Q: What does r2SCAN on r2SCAN+rVV10 geometries give for a Cl atom (bonded to Mo, and to 2 Mo of the surface) of intact adsorbed MoOCl4 on 0.5 ML O(3-fold hollow)/Mo(110)-(2×1) (coverage 0.89 × 10¹⁴ cm⁻²) (remark: partly dissociated, with a bond stretched by over 18%; at best metastable, as a reacted form is lower)?
A: The Bader charge of Cl (ground state) is -0.56 e, the Bader charge of Cl (with the core hole, counting its charge) is -0.04 e and the adsorbate's gain of Bader electrons with the core hole (which overstates the charge transfer) is 0.59.

Q: What does r2SCAN+rVV10 give for the band of the antisymmetric deformation of CH3 bonded to N (mixed with the bend of CH bonded to two C and Hf; 12 modes per cell) at the reacting site after the step HfCp(NMe2)3 → Hf(C5H5)(NMe2)2* + NMe2* on adsorbate-free Si(100) with tilted dimers in a p(2×2) arrangement (in-plane cell area of 1.2 nm²) (remark: the product may have lower forms)?
A: The harmonic wavenumber (intensity-weighted mean) is 1473 cm-1 and the harmonic wavenumber with D in place of H is 1061 cm-1.

Q: What does DFT (PBEsol) give for an isolated C adatom on Ru(10-10) (remark: not checked against measurements)?
A: The adsorption energy from the free atom (negative if bound) is -7.974 eV.

Task: estimate the r2SCAN+rVV10//rev-vdW-DF2 result for the reaction Ir(MeCp)(cod)* → Ir(cyclo[C(CH2)CHCHCHCH])(cod)* + H* on Ir(111) precovered with 3.7 NH per nm² (1.61 nm² cell, cod: 1,5-cyclooctadiene) (remark: the same calculation in rev-vdW-DF2 missed its lab check on clean surfaces' barriers; the layer has a lower arrangement that the search missed; the search may have missed a lower arrangement of the layer).
Answer: activation barrier from the adsorbed reactant 1.11 eV

Task: estimate the r2SCAN+rVV10 result for the band of the O-C stretch of CH2 bonded to C and O (mixed with the skeletal bend at CH2 bonded to C and O; rock of CH2 bonded to C and O; the lower in wavenumber of 2 such; one mode per cell) at the reacting site after the step O-HfCl3* + glycol → O-HfCl2(OCH2CH2OH)* + HCl (earlier: HfCl4 binds at O-H and loses Cl as HCl) on α-cristobalite SiO2(101) with 4.9 single silanols per nm² (1.6 nm² cell) (remark: not checked against measurements; the product may have lower forms).
Answer: infrared intensity (per cell, field normal to the surface) 1.0 km/mol

Task: estimate the BEEF-vdW on rev-vdW-DF2 geometries result for an ordered monolayer of the alcohol C18H38O (R-OH → RO* + ½ H2, R = octadecyl) on adsorbate-free Au(111) surface (molecular coverage 5.49 nm⁻², 2 per periodic cell) (remark: this kind of calculation missed its lab check; such changes were mostly too negative; without the herringbone reconstruction).
Answer: change in work function on coating -0.49 eV

Task: estimate the PBEsol on HSE06 geometries result for Li on Al's site next to Ti on Al's site in wurtzite AlN (P63mc) (charge -2, spin 1/2, about Cs symmetry, nucleus: Al with 4 N at 1.86 to 1.92 Å, 3.26 Å from the atom with the most spin, mean of 2 alike) (remark: the isotropic part lacks core polarization).
Answer: isotropic ²⁷Al hyperfine coupling a 13.9 MHz and axial ²⁷Al hyperfine coupling b (A∥ = a + 2b) 1.08 MHz

Task: estimate the HSE06 hybrid DFT result for O interstitial near the amorphous HfO2/amorphous In2O3 interface (2.5 Å from interface 1 in a-HfO2, coordinated by 2 Hf and 1 O in the +2 charge state and by 3 Hf in the -2 charge state) (remark: one site in one model; its depth differs with its charge).
Answer: net spin moment (charge state +2) 0.00 μB, length of the O atom's shortest bond, to O (charge state +2) 1.437 Å and intrinsic atomic orbital (IAO) charge of the O atom (charge state +2) -0.41 e

Q: What does harmonic transition-state theory on rev-vdW-DF2 give for the elementary step Al(C2H5)Cl2* + * → AlCl2* + C2H5* on Al-terminated Ni2Al3(10-11) (remark: this method missed its lab check on barriers)?
A: The log10 of the forward rate constant in s⁻¹ (200 °C) is 3.5, the log10 of the forward rate constant in s⁻¹ (300 °C) is 5.0, the log10 of the forward rate constant in s⁻¹ (400 °C) is 6.1, the log10 of the backward rate constant in s⁻¹ (300 °C, per site at unit coverages) is 6.6 and the log10 of the reaction probability per collision from the gas (300 °C) is 0.0.

Task: estimate the RPBE + harmonic transition-state theory on rescaled rev-vdW-DF2 geometries and vibrations result for outdiffusion of nitrogen at the Al3Ta(110) surface with Al termination (N areal density 1.4 nm⁻², from the energetically preferred site 2.15–5 Å below the surface to that in the top 2.15 Å) (remark: not checked against measurements).
Answer: log10 of the rate constant in s⁻¹ (200 °C) 2.0, log10 of the rate constant in s⁻¹ (300 °C) 3.9 and log10 of the rate constant in s⁻¹ (400 °C) 5.3

Task: estimate the ωB97M-V//r2SCAN+rVV10 result for the reaction La(tfac)2* + Cl* + Htfac(g) → La(tfac)3* + HCl(g) (tfac = trifluoroacetylacetonate) at a top La atom (originally bonded to 8 Cl) on LaCl3 surface with (10-10) orientation (surface area of 1.96 nm² per cell) (remark: not checked against measurements).
Answer: reaction energy of the ligand's uptake 0.11 eV

Q: What does HSE06 on r2SCAN geometries give for an O atom (bonded to 1 In and 3 Zn; 3.12 Å from the defect) at interstitial H (charge +1; as a hydroxyl; nearest metals Zn at 2.2 Å, Zn at 2.5 Å, In at 2.7 Å, In at 2.8 Å and Zn at 2.8 Å) in amorphous oxide of In and Zn in the atomic ratio 1:3 (remark: such values missed their lab check; a learned potential made the glass)?
A: The quadrupole coupling C_Q of ¹⁷O is 3.94 MHz.

Task: estimate the HSE06 hybrid DFT result for a Si atom occupying a P lattice site (SiP) in InAl3P4 (P-43m, cubic) (alloy with ordered site occupancies) (remark: not checked against measurements).
Answer: emission width at 300 K (electron capture at charge 0) 0.33 eV

Task: estimate the optB86b-vdW result for a HfSSe/HfSe2 van der Waals bilayer midway between AbC AbC and AbC BcA stacking, upper HfSSe layer with S facing HfSe2, Se facing vacuum and Hf in between (stacking sequence read from the bottom up, capital letters denote anions, lattice-matched by strain) (remark: not checked against measurements).
Answer: electrostatic potential step (vacuum above minus below) -29.8 mV

Task: estimate the DFT (PBEsol) result for non-polar orthorhombic (Pbcn) HfO2 with N on 1.56% of the anion sites and H on 1.56% of the anion sites (stress-free, Hf32O62NH cell) (remark: not checked against measurements).
Answer: computed band gap (counting any defect levels) 4.00 eV

Task: estimate the r2SCAN meta-GGA result for a Ge–N defect pair (GeLa–NO) in A-type La2O3 (defect charge 0, O site with CN = 4, host d(O–La) = 2.37–2.45 Å).
Answer: Bader charge of La (one atom 3.8 Å from the defect's centre) 2.11 e, Bader charge of La (mean over 2 atoms 3.9 Å from the defect's centre) 2.09 e, Bader charge of O (one atom 4.1 Å from the defect's centre) -1.44 e, Bader charge of O (one atom 4.3 Å from the defect's centre) -1.40 e and Bader charge of La (mean over 2 atoms 5.6 Å from the defect's centre) 2.09 e

Task: estimate the DD-RSH-CAM result for a Ca atom occupying an Al lattice site (CaAl) in InAlP2 (P-4m2, tetragonal) (remark: a further charge may be stable; this method missed its lab check).
Answer: highest stable charge 0.00 e and lowest stable charge -1 e

Task: estimate the r2SCAN+rVV10 result for anatase TiO2 co-doped with 2 Mg and 4 Ta on Ti sites per 12 formula units (most stable configuration found, cell and ions fully relaxed, P-1 symmetry, ideal anatase axes (a ≤ b)) (remark: this method missed its lab check).
Answer: soft-mode share of the ionic permittivity along c 0.17

Task: estimate the r2SCAN ΔSCF result for a Mg–S defect pair (MgGa–SN) in α-GaN (charge 0, atom: Ga with 3 N at 1.91 to 1.92 Å and 1 S at 2.23 Å, 2.2 Å from the defect) (remark: such values missed their lab check, which had only other elements).
Answer: core-level Ga 2p binding-energy shift (relative to the perfect crystal) 0.34 eV, initial-state part of the Ga 2p shift (relative to the perfect crystal) 0.45 eV and final-state (screening) part of the Ga 2p shift (relative to the perfect crystal) -0.11 eV

Task: estimate the PBEsol on r2SCAN geometries result for Au diffusion by exchange with a vacancy in ZrSi2 (Cmcm, orthorhombic) (substitutional on the Zr site, bound to V_Zr, lattice parameters c < a < b) (remark: the same calculation in r2SCAN missed its lab check).
Answer: activation energy of diffusion at a fixed vacancy concentration 3.59 eV

Q: What does HSE06 at r2SCAN's lattice give for Cl on Te's site next to interstitial H in zinc-blende CdTe (F-43m) (charge 0, Cs symmetry, local vibrational mode: the 2nd highest of 4, a bend or wag of H across its bonds to Cd and Cd)?
A: The harmonic wavenumber (64-site cell, one k-point) is 595 cm-1.

Task: estimate the r2SCAN meta-GGA result for Ti-for-Si substitution at the Σ9 (221)[1-10] symmetric tilt grain boundary in CaF2-structured CoSi2 (preferred segregation site, areal solute density 1/1.27 nm⁻²).
Answer: shortest Ti-Si distance from the solute 2.46 Å, shortest Ti-Co distance from the solute 2.60 Å, Bader charge of the Ti solute 1.34 e and Voronoi volume of the Ti solute 12.6 Å³

Task: estimate the rev-vdW-DF2 result for Au/1T-ZrS2 monolayer (single adatom) (remark: the same calculation in r2SCAN+rVV10 missed its lab check on barriers).
Answer: hopping diffusion barrier in the easiest direction 0.245 eV

Task: estimate the DD-PBE0 on HSE06 geometries result for a Cu–Na defect pair (CuZn–NaZn) in wurtzite ZnO (P63mc, hexagonal) (charge 0, spin 1, about Cs symmetry, nucleus: O with 1 Cu at 1.93 Å and 3 Zn at 1.99 to 2.02 Å, 1.93 Å from the atom with the most spin).
Answer: isotropic ¹⁷O hyperfine coupling a -4.60 MHz, axial ¹⁷O hyperfine coupling b (A∥ = a + 2b) 4.09 MHz, quadrupole coupling eQVzz/h of ¹⁷O 1.03 MHz and net spin on the atom (in its Voronoi cell) 0.092 electrons

Task: estimate the HSE06 at r2SCAN's lattice result for an Al–H defect pair (Al_Hf–H_i) in HfO2 (Pca21, orthorhombic) (q = 0, point group C1).
Answer: bond length H-O (at the defect) 0.974 Å and distance H···O (to the nearest acceptor that the defect's H faces) 1.841 Å

Q: What does ωB97M-V//ωB97X-D3(BJ) give for the gas-phase protolysis SiH(N(CH3)2)3 + HCl → SiCl(N(CH3)2)3 + H2?
A: The Eckart tunneling factor at the highest transition state (100 °C) is 1.2, the Eckart tunneling factor at the highest transition state (200 °C) is 1.1, the Eckart tunneling factor at the highest transition state (300 °C) is 1.1 and the Eckart tunneling factor at the highest transition state (400 °C) is 1.

Task: estimate the LAK ΔSCF on r2SCAN geometries result for an In atom (neighbours O at 2.08, 2.09 and 2.16 Å; H at 1.73 Å; nearest metal In at 3.35 Å; 1.73 Å from the defect) at an O vacancy holding one H (charge +1; as H on metal; the missing O was bonded to 4 In; nearest metals In at 2.0 Å, In at 2.5 Å, In at 2.6 Å, In at 3.4 Å and In at 4.2 Å) in amorphous In-Ga-Zn-O (In:Ga:Zn = 10:1:1) (remark: not checked against measurements; a learned potential made the glass; without the cell's charged background, about 0.2 eV higher per unit of positive charge).
Answer: core-level In 3d binding-energy shift (relative to its element's mean in the defect-free film) 0.40 eV

Task: estimate the r2SCAN meta-GGA result for the tetragonal P42/nmc phase of ZrO2 with Y (3.12% of cation sites) and Gd (3.12% of cation sites), charge-balanced by vacancies on 1.56% of the O sublattice (0 GPa, Zr30YGdO63 quasirandom supercell, single configuration) (remark: the same calculation in r2SCAN+rVV10 missed its lab check).
Answer: energy relative to the polar Pca21 phase 4.4 meV per formula unit

Q: What does r2SCAN+rVV10 give for an isolated Sb adatom on Cu(100) (unreacted on the surface) (remark: this method missed its lab check)?
A: The binding energy against the free atom (positive if bound) is 3.82 eV.

Task: estimate the HSE06 hybrid DFT result for a Fe–Li defect pair (FeGa–LiGa) in beta-Ga2O3 (C2/m, monoclinic) (charge -2, spin 5/2, on the Ga site with 6 O at a mean 2.00 Å and the Ga site with 6 O at a mean 2.00 Å, about C1 symmetry, nucleus: O with 3 Ga at 1.85 to 2.11 Å and 1 Fe at 2.08 Å, 2.08 Å from the atom with the most spin).
Answer: net p spin on the atom (in its PAW sphere) 0.062 electrons

Q: What does transition-state theory with Eckart tunneling on PW6B95-D3(BJ)//ωB97X-D3(BJ) give for the gas-phase insertion SiH(CH3)3 + SiCl2 → CH3Si(CH3)2SiHCl2 (remark: the same calculation in ωB97M-V missed its lab check on rates; may be far slower at low pressure)?
A: The log10 of the rate constant in cm³ molecule⁻¹ s⁻¹ (100 °C, high-pressure limit) is -20.7, the log10 of the rate constant in cm³ molecule⁻¹ s⁻¹ (200 °C, high-pressure limit) is -19.4, the log10 of the rate constant in cm³ molecule⁻¹ s⁻¹ (300 °C, high-pressure limit) is -18.6 and the log10 of the rate constant in cm³ molecule⁻¹ s⁻¹ (400 °C, high-pressure limit) is -17.9.

Q: What does r2SCAN (VASP) give for Ge on Al's site at the coherent twin boundary on (111) in Al3Sc (Pm-3m) (a mirror twin, relative to its site in the bulk) (remark: not checked against measurements)?
A: The site energy (0.0 Å from the fault's middle, beside 8 Al and 4 Sc) is -0.110 eV, the site energy (2.3 Å from the fault's middle, beside 8 Al and 4 Sc) is 0.039 eV and the site energy (4.7 Å from the fault's middle, beside 8 Al and 4 Sc) is -0.009 eV.